harmonic transition-state theory on optB88-vdW//rev-vdW-DF2 predicts that the dissociation of adsorbed CH3CH(CH3)OH into adsorbed CH3C(CH3)OH and H on CH2CHCHCH2-precovered Mo(110) (1.8 CH2CHCHCH2 per nm²) (1.12 nm² cell) (remark: the same calculation in rev-vdW-DF2 missed its lab check on clean surfaces' barriers; the layer has a lower arrangement that the search missed; any barrier to entering the layer is left out; may be too fast, as any rise to the separated fragments isn't counted) has a log10 of the reaction probability per collision from the gas (300 °C, if the layer doesn't block it) of -4.1.
r2SCAN+rVV10 gives the removal of one surface atom as NH3(g) on clean (100) surface of cubic TaN after uptake of 15.6 H atoms/nm² (0.77 nm² cell) (remark: not checked against measurements; a rebuilt layer, which a real surface needn't reach; an upper bound; r2SCAN+rVV10's magnetism here may be an artefact; the slab may be too thin; the starting surface has a lower form) a removal energy (at the easiest site found, with any ligands taken from the surface) of 5.61 eV.
DFT (PBEsol) predicts that chlorine at the Σ9 (114)[1-10] symmetric tilt grain boundary in bcc tungsten (one solute atom per 0.85 nm²) (remark: the same calculation in r2SCAN missed its lab check) has a segregation energy from a substitutional site in bulk W (negative if bound) (most stable site) of -2.85 eV.
r2SCAN+rVV10 predicts that the band of the umbrella of CH3 bonded to Si (3 modes per cell) at the reacting site after the step O-H* + SiMe3(NMe2) → O-SiMe3* + HNMe2 on hydroxylated m-ZrO2(001) with 7.5 bridging OH/nm² (1.1 nm² cell) (remark: such values missed their lab check in r2SCAN+rVV10; the product may have lower forms) has a harmonic wavenumber (intensity-weighted mean) of 1255 cm-1 and a harmonic wavenumber with D in place of H of 1001 cm-1.
PBEsol ΔSCF on r2SCAN+rVV10 geometries gives a surface O atom (bonded to Si, and to Si of the adsorbate; 0.3 Å below the adsorbate-free surface's top heavy atom) beside the adsorbed product of the step O-SiH2Me* + O3 → O-SiHMe(OOOH)* (earlier: SiH3Me binds at O-H and loses H as H2) on α-cristobalite SiO2(101) with 4.9 Q³ silanols/nm² (coverage 0.61 per nm²) (remark: its lab check passed, but had no case like this; the product may have lower forms) a core-level O 1s binding energy (from the vacuum level of the adsorbate-free surface, calibrated to one measured line) of 537.83 eV and a core-level O 1s binding-energy shift (relative to the substrate's own line) of -0.11 eV.
r2SCAN+rVV10 gives a Ba_Hf center in CdI2-type hafnium disulfide a Bader charge of the Ba atom (defect charge +2) of 1.54 e, a Bader charge of the Ba atom (defect charge 0) of 1.47 e, a Bader charge of the Ba atom (defect charge -1) of 1.41 e and a Bader charge of the Ba atom (defect charge -2) of 1.33 e.
r2SCAN+rVV10 with HSE06 band edges gives a Pb_In center in indium antimonide (with the pure elements as reservoirs) (remark: an unsure finite-size correction; not checked against measurements) a formation energy with Fermi level in mid gap of 0.75 eV and a most stable charge with Fermi level in mid gap of 1 e.
PBEsol on HSE06 geometries gives the H_i–B_In complex in indium phosphide (charge 0, spin 1/2, about C3v symmetry, nucleus: In with 4 P at 2.55 to 2.56 Å, 6.29 Å from the atom with the most spin, mean of 3 alike) (remark: this charge is never the stable one; the isotropic part lacks core polarization) an isotropic ¹¹⁵In hyperfine coupling a of 40.7 MHz and an axial ¹¹⁵In hyperfine coupling b (A∥ = a + 2b) of 3.33 MHz.